DFT results

NpO2(SeO3) (P21/m) / r2SCAN+rVV10 / ⟨q_Bader⟩(Np) 2.92 e / ⟨q_Bader⟩(Se) 2.16 e / ⟨q_Bader⟩(O) -1.02 e
GaRuO4 (P21/c) / DFT (r2SCAN) / ⟨q_Bader⟩(Ga) 2.05 e / ⟨q_Bader⟩(Ru) 2.19 e / ⟨q_Bader⟩(O) -1.06 e
Ag2SiTe3 (P21/c) / r2SCAN+rVV10 / ⟨q_Bader⟩(Ag) 0.18 e / ⟨q_Bader⟩(Si) 0.87 e / ⟨q_Bader⟩(Te) -0.41 e
V3NiP2 (Pmc21) / DFT (r2SCAN) / ⟨q_Bader⟩(V) 1.01 e / ⟨q_Bader⟩(Ni) -0.22 e / ⟨q_Bader⟩(P) -1.41 e
Na3Bi2SbTe6 (C2/m) / r2SCAN+rVV10 / ⟨q_Bader⟩(Na) 0.84 e / ⟨q_Bader⟩(Bi) 0.88 e / ⟨q_Bader⟩(Sb) 0.74 e / ⟨q_Bader⟩(Te) -0.84 e
K3Ti(O2)2F3 (Cmcm) / DFT (r2SCAN) / ⟨q_Bader⟩(K) 0.89 e / ⟨q_Bader⟩(Ti) 2.33 e / ⟨q_Bader⟩(O) -0.66 e / ⟨q_Bader⟩(F) -0.79 e
Ir3Ge2P2 (P21/c) / DFT (r2SCAN) / ⟨q_Bader⟩(Ir) -0.46 e / ⟨q_Bader⟩(Ge) 0.54 e / ⟨q_Bader⟩(P) 0.15 e
Sr3W2O9 (C2/c) / DFT (r2SCAN) / ⟨q_Bader⟩(Sr) 1.66 e / ⟨q_Bader⟩(W) 3.08 e / ⟨q_Bader⟩(O) -1.24 e
K3Tl3MgBr8 (R-3m) / r2SCAN+rVV10 / ⟨q_Bader⟩(K) 0.84 e / ⟨q_Bader⟩(Tl) 0.68 e / ⟨q_Bader⟩(Mg) 1.72 e / ⟨q_Bader⟩(Br) -0.78 e
ordered Hf0.75Ti0.25 (P63/mmc) / DFT (r2SCAN) / ⟨q_Bader⟩(Hf) -0.18 e / ⟨q_Bader⟩(Ti) 0.56 e
La2Pt2Si (Immm) / DFT (r2SCAN) / ⟨q_Bader⟩(La) 1.47 e / ⟨q_Bader⟩(Pt) -1.29 e / ⟨q_Bader⟩(Si) -0.35 e
LaCuF6 (R-3) / DFT (r2SCAN) / ⟨q_Bader⟩(La) 2.42 e / ⟨q_Bader⟩(Cu) 1.78 e / ⟨q_Bader⟩(F) -0.70 e
NiRh6Pd (C2/m) / DFT (r2SCAN) / ⟨q_Bader⟩(Ni) 0.27 e / ⟨q_Bader⟩(Rh) -0.03 e / ⟨q_Bader⟩(Pd) -0.09 e
Fe2CoZn (P4/mmm) / DFT (r2SCAN) / ⟨q_Bader⟩(Fe) 0.14 e / ⟨q_Bader⟩(Co) -0.19 e / ⟨q_Bader⟩(Zn) -0.09 e
TlCmTe2 (R-3m) / r2SCAN+rVV10 / ⟨q_Bader⟩(Tl) 0.49 e / mean net atomic charge of curium from Bader analysis 1.63 e / ⟨q_Bader⟩(Te) -1.06 e
La2SnF8 (C2/m) / DFT (r2SCAN) / ⟨q_Bader⟩(La) 2.39 e / ⟨q_Bader⟩(Sn) 1.69 e / ⟨q_Bader⟩(F) -0.81 e
Sb4O5Cl2 (P21/c) / r2SCAN+rVV10 / ⟨q_Bader⟩(Sb) 1.98 e / ⟨q_Bader⟩(O) -1.30 e / ⟨q_Bader⟩(Cl) -0.73 e
ordered Sr0.95Ca0.05 (P4/mmm) / DFT (r2SCAN) / ⟨q_Bader⟩(Sr) 0.07 e / ⟨q_Bader⟩(Ca) -1.28 e
RbY3Ag2Te6 (C2/m) / r2SCAN+rVV10 / ⟨q_Bader⟩(Rb) 0.78 e / ⟨q_Bader⟩(Ag) 0.07 e / ⟨q_Bader⟩(Y) 1.86 e / ⟨q_Bader⟩(Te) -1.08 e
Sc3Ru2RhSn3 (P-62m) / DFT (r2SCAN) / ⟨q_Bader⟩(Sc) 1.54 e / ⟨q_Bader⟩(Ru) -1.48 e / ⟨q_Bader⟩(Rh) -1.21 e / ⟨q_Bader⟩(Sn) -0.16 e
Tl2USe2S2 (Immm) / r2SCAN+rVV10 / ⟨q_Bader⟩(Tl) 0.59 e / ⟨q_Bader⟩(U) 2.06 e / ⟨q_Bader⟩(Se) -0.74 e / ⟨q_Bader⟩(S) -0.88 e
ordered K0.625Na0.375I (R-3m) / r2SCAN+rVV10 / ⟨q_Bader⟩(K) 0.82 e / ⟨q_Bader⟩(Na) 0.88 e / ⟨q_Bader⟩(I) -0.84 e
La2NiPt3Si4 (P-4m2) / DFT (r2SCAN) / ⟨q_Bader⟩(La) 1.62 e / ⟨q_Bader⟩(Ni) -0.30 e / ⟨q_Bader⟩(Pt) -1.79 e / ⟨q_Bader⟩(Si) 0.61 e
VSe2 (P-6m2) / r2SCAN+rVV10 / ⟨q_Bader⟩(V) 1.36 e / ⟨q_Bader⟩(Se) -0.68 e